Calculated properties

[HSE12] In1 Sn1(11-20) slab in No. 187, 19.4 Å film (remark: doubtful: it includes the strain energy of another functional's geometry): surface energy γ = 0.44 J/m2
[PBEsol] Cd4ZnS4Te in R3m, (11-20) surface, 8.3 Å film: surface energy γ = 0.28 J/m2